Calculated properties

HSE06 gives samarium cobaltate perovskite(121) (outermost layer 4 O, subsurface O, from the bulk band edges) (remark: 4f levels left out) a CBM depth below vacuum of 4.53 eV. r²SCAN predicts that the (0001) face of lithium decahydrodecaborate (Li2B10H10) [P6422] (outermost layer 2 H, subsurface Li) has a surface energy γ of 0.14 J/m2. r2SCAN+rVV10 gives CuIn2AsTe2(001) [I-4m2] (outermost layer a half-occupied layer of Cu, subsurface Te) an isotropic part of the surface stress tensor (positive for tension) of 0.1 N/m. r²SCAN gives the (10-10) surface of hP12-WB2 [P63/mmc] (ending in W2B3 over W2B3) a work function of 4.69 eV. r2SCAN+U gives the (100) face of chromic arsenate (CrAsO4) [Imma] (outermost layer O (out of 3 O), subsurface CrAsO2, from the bulk band edges) a VBM depth below vacuum of 8.45 eV. r2SCAN with HSE06 band edges gives H(i) in CrVO4-type indium orthophosphate (remark: further charges may be stable) a (0/1+) level relative to the valence band maximum of 4.02 eV and a (0/1+) level's depth below the conduction band minimum of 0.44 eV. r²SCAN predicts that CaMg2Ni9(0001) [R-3m] (outermost layer Mg, subsurface 3 Ni) has a work function of 3.35 eV. HSE06 gives Sn(In) in Sr3In2P4 [Pnnm] (remark: further charges may be stable) a (0/1+) level relative to the valence band maximum of 1.32 eV and a (0/1+) level's depth below the conduction band minimum of 0.01 eV. r²SCAN predicts that a disordered solid solution of (Ga0.9375Dy0.0625)2O3 [C2/m] has an average volume per atom of 10.8 Å3/atom. HSE06 predicts that Zn(Cu)–Cl(O) in cuprite (red copper oxide) (remark: the host may rearrange around Cl_O–Zn_Cu(-2); the host may rearrange around Cl_O(-1)) has a binding energy of the complex (Cl(O)[1−] + Zn(Cu)[1−] -> (Cl(O)-Zn(Cu))[2−], isolated defects minus complex) of 0.90 eV. r²SCAN gives Sc2MgPd4Al(001) [P4/mmm] (outermost layer a half-occupied layer of Pd, subsurface ScAl) a work function of 4.26 eV. r²SCAN predicts that a neutral Sc vacancy in Sc4MgGa5 [P4/mmm] (site 2g at 0 0 0.4, Sc-rich) has a defect formation enthalpy ΔHf of 1.02 eV. r²SCAN gives the (101) surface of PrPS4 [I41/acd] (ending in 3 S over 2 S, from the bulk band edges) (remark: 4f levels left out) a VBM depth below vacuum of 6.16 eV. r2SCAN+rVV10 with HSE06 band edges gives interstitial Cu in BiCuS2 [Pnma] (in the growth that favours it most) a formation energy (EF = Eg/2) of 0.64 eV. r²SCAN predicts that ThCr2Si2-type LaIr2Si2(001) (outermost layer a half-occupied layer of La, subsurface Si) has a perpendicular relaxation of the outermost lanthanum atoms away from the slab's central plane of -0.27 Å. HSE06 predicts that Hf(Zr)–C(O) in monoclinic zirconium(IV) oxide [P21/c] has a metastable (4+/5+) level relative to the valence band maximum of 1.94 eV, a metastable (4+/5+) level's depth below the conduction band minimum of 3.27 eV, a metastable (2+/3+) level relative to the valence band maximum of 3.01 eV, a metastable (2+/3+) level's depth below the conduction band minimum of 2.20 eV, a metastable (1+/2+) level relative to the valence band maximum of 2.88 eV and a metastable (1+/2+) level's depth below the conduction band minimum of 2.33 eV.